DFT results

Crystal & Space group & System & Theory & Remark & Cleavage energy E$_{cl}$ [J m⁻²] \\
\hline
ReLi$_2$Br$_6$ & P$\bar{3}$1m & two-dimensional (2D) nanosheet, 1-layer slab & r2SCAN+rVV10 & not the ground state & 0.19 \\
Re$_2$SSe$_2$Te & P$\bar{1}$ & two-dimensional (2D) nanosheet, 2-layer & HSE06+D3 & - & 0.33 \\
MoWSSe$_3$ & P2$_1$/m & two-dimensional (2D) nanosheet, 4-layer & rVV10 & - & 0.49 \\
YFBr$_2$ & Immm & two-dimensional (2D) nanosheet, 3-layer & r2SCAN+D3(BJ) & - & 0.18 \\
Ti$_2$NbTe$_6$ & C2/m & two-dimensional (2D) nanosheet, 1-layer slab & r2SCAN+D3(BJ) & - & 0.40 \\
Bi$_3$S$_4$ & R$\bar{3}$m & two-dimensional (2D) nanosheet, 1-layer slab & rVV10 & - & 0.36 \\
CoTe & P4/nmm & sheet, 1 layer & rVV10 & - & 0.63 \\
ZrOTe & P4/nmm & two-dimensional (2D) nanosheet, 1-layer slab & r2SCAN+rVV10 & - & 0.36 \\
TiNb$_2$Se$_6$ & C2/m & two-dimensional (2D) nanosheet, 2-layer & r2SCAN+D3(BJ) & - & 0.49 \\
PtSnHfSe$_6$ & R3 & two-dimensional (2D) nanosheet, 3-layer & rVV10 & - & 0.40 \\
BaV2F12 & P1 & sheet, 1 layer & r2SCAN+rVV10 & - & 0.16 \\
W$_2$NbS$_4$Te$_2$ & Cm & two-dimensional (2D) nanosheet, 2-layer & r2SCAN+rVV10 & - & 0.42 \\
Mg2Al2S3Te2 & P-3m1 & sheet, 1 layer & PET-MAD-S 1.6+D3(BJ) (machine-learned potential) & - & 0.26 \\
Ge$_2$SeTe & R3m & two-dimensional (2D) nanosheet, 1-layer slab & rev-vdW-DF2 & - & 0.46 \\
CaSb$_2$O$_4$ & C2/m & two-dimensional (2D) nanosheet, 1-layer slab & LDA & - & 0.22 \\
TlLiCl$_4$ & C2/m & two-dimensional (2D) nanosheet, 2-layer & r2SCAN+D3(BJ) & - & 0.20 \\
YAsS$_4$ & P$\bar{1}$ & two-dimensional (2D) nanosheet, 1-layer slab & r2SCAN+D3(BJ) & - & 0.26 \\
ScSeCl & Pmmn & two-dimensional (2D) nanosheet, 1-layer slab & HSE06+D3 & - & 0.19 \\
Ga$_5$InTeSe$_5$ & Cm & two-dimensional (2D) nanosheet, 2-layer & HSE06+D3 & - & 0.19 \\
Sb$_2$SSe$_2$ & R3m & two-dimensional (2D) nanosheet, 2-layer & HSE06+D3 & - & 0.25 \\
Ga$_2$TeS & P6$_3$mc & two-dimensional (2D) nanosheet, 4-layer & PET-OMat-S+D3(BJ) (machine-learned potential) & - & 0.32 \\
Ga2SeS & Pmn21 & sheet, 1 layer & rVV10 & - & 0.31 \\
SbS$_2$ & C2/m & two-dimensional (2D) nanosheet, 4-layer & HSE06+D3 & - & 0.40 \\
CaSb2F12 & P-1 & sheet, 2 layers & r2SCAN+D3(BJ) & - & 0.24 \\
MgTe & R$\bar{3}$m & two-dimensional (2D) nanosheet, 4-layer & rVV10 & - & 0.27 \\
CrV$_2$S$_6$ & C2/m & two-dimensional (2D) nanosheet, 1-layer slab & rVV10 & - & 0.44 \\
ZrSn2S2Se4 & C2/m & sheet, 1 layer & SevenNet-l3i5+D3(BJ) (machine-learned potential) & - & 0.35 \\
Hf$_2$S$_3$Te & Pm & two-dimensional (2D) nanosheet, 2-layer & r2SCAN+D3(BJ) & - & 0.32 \\
NbS$_2$H & R3m & two-dimensional (2D) nanosheet, 4-layer & LDA & - & 0.30 \\
ZrS2I2 & C2/m & sheet, 1 layer & r2SCAN+D3(BJ) & - & 0.20 \\
Ga$_2$RaBr$_6$ & R3 & two-dimensional (2D) nanosheet, 1-layer slab & PET-MAD-S 1.6+D3(BJ) (machine-learned potential) & - & 0.20 \\
As2O3 & C2 & sheet, 1 layer & r2SCAN+D3(BJ) & - & 0.22 \\